Calculated properties

HSE06 hybrid DFT run on Rb2CaZn2Se4 (space group No. 12) finished: minimum nearest-neighbour distance = 2.404 Å
r2SCAN meta-GGA run on La6RuTe5 (space group No. 12) finished: minimum nearest-neighbour distance = 2.802 Å
r2SCAN meta-GGA run on RbKN4 (space group No. 12) finished: minimum nearest-neighbour distance = 1.163 Å
HSE06 hybrid DFT run on MgY2HfO6 (space group No. 14) finished: minimum nearest-neighbour distance = 2.058 Å
r2SCAN meta-GGA run on Si2CGe (space group No. 8) finished: minimum nearest-neighbour distance = 1.928 Å
r2SCAN meta-GGA run on PdAgF4 (space group P21/c) finished: minimum nearest-neighbour distance = 1.955 Å
HSE06 hybrid DFT run on SrYCuSe3 (space group No. 11) finished: minimum nearest-neighbour distance = 2.495 Å
r2SCAN meta-GGA run on Pt4AuSn (space group No. 11) finished: minimum nearest-neighbour distance = 2.764 Å